Simulation summary

DFT-r2SCAN predicts that YNi₄In in F4̄3m, no. 216 has a mean Bader basin volume (Y) of 13.5 Å³, a mean Bader basin volume (Ni) of 13.5 Å³ and a mean Bader basin volume (In) of 17.7 Å³. r²SCAN+U+rVV10 predicts that TlHgMnCl₅ in C2/c, no. 15 has a mean Bader basin volume (Tl) of 31.2 Å³, a mean Bader basin volume (Hg) of 20.4 Å³, a mean Bader basin volume (Mn) of 14.2 Å³ and a mean Bader basin volume (Cl) of 31.4 Å³. DFT-r2SCAN predicts that Fe₃Rh in P4/mmm, no. 123 has a mean Bader basin volume (Fe) of 11.4 Å³ and a mean Bader basin volume (Rh) of 16.2 Å³. DFT-r2SCAN predicts that Cs₃CuSn₄ in Pmmn, no. 59 has a mean Bader basin volume (Cs) of 43.7 Å³, a mean Bader basin volume (Cu) of 23.0 Å³ and a mean Bader basin volume (Sn) of 45.6 Å³. r²SCAN+rVV10 predicts that RbPuGeSe₄ in P1̄, no. 2 has a mean Bader basin volume (Rb) of 28.9 Å³, a mean Bader basin volume (Pu) of 21.8 Å³, a mean Bader basin volume (Ge) of 14.7 Å³ and a mean Bader basin volume (Se) of 35.7 Å³. DFT-r2SCAN gives BaSrMgTaO6 in F-43m a mean Bader basin volume (Ba) of 21.0 Å³, a mean Bader basin volume (Sr) of 16.9 Å³, a mean Bader basin volume (Mg) of 4.5 Å³, a mean Bader basin volume (Ta) of 8.7 Å³ and a mean Bader basin volume (O) of 13.7 Å³. r²SCAN+U gives FrLiWO4 in I-4 a mean Bader basin volume (Fr) of 41.6 Å³, a mean Bader basin volume (Li) of 2.9 Å³, a mean Bader basin volume (W) of 12.1 Å³ and a mean Bader basin volume (O) of 19.8 Å³. DFT-r2SCAN predicts that YRu₂Zn₂₀ in Fd3̄m, no. 227 has a mean Bader basin volume (Y) of 15.4 Å³, a mean Bader basin volume (Ru) of 17.1 Å³ and a mean Bader basin volume (Zn) of 14.9 Å³.